asymmetric (9 -1 2)/(0 1 -5) grain boundary with a misorientation of 91° in C11b MoSi2 by GGA-PBEsol (remark: not checked against measurements) -> grain boundary formation energy 2.24 J/m2
ceria (CeO2) (Fm-3m, no. 225), Sb-on-Ce substitution by r²SCAN -> Sb–O nearest-neighbour bond length for charge +1 1.97 Å, magnitude of the Sb displacement from its lattice site for defect charge +1 0.19 Å
polar orthorhombic (Pca21) ZrO2 with Y on 12.5% of the cation sites, Ge on 6.25% of the cation sites and compensating vacancies on 3.12% of the O sites, stress-free, one quasi-random Zr26Y4Ge2O62 cell, single domain, axis 1 the long one and 3 along the polarization as counted from fluorite by r²SCAN (remark: not checked against measurements; the polar phase is strongly distorted) -> 31 component of the piezoelectric strain tensor d 2.9 pm/V, 32 component of the piezoelectric strain tensor d -2.6 pm/V, 15 component of the piezoelectric strain tensor d 2.2 pm/V, 24 component of the piezoelectric strain tensor d 16.5 pm/V
the aqueous cleavage of the Si-N bond of SiH-NH at a corner of the cage Si4(NH)6, whose other corners bear H (a cluster model of silicon nitride) by F⁻, 3 further explicit waters, etchant at 1 mol/L, associative path by LC-ωPBE-D3(BJ)/SMD//B3LYP-D4 (remark: this method missed its lab check; the change with temperature is unreliable; ωB97M-V's Si-N barriers are far below those from measured etch rates) -> log10 of the reaction rate per bond in 1/s from the Eyring equation at 80 °C with 1 M etchant 3.1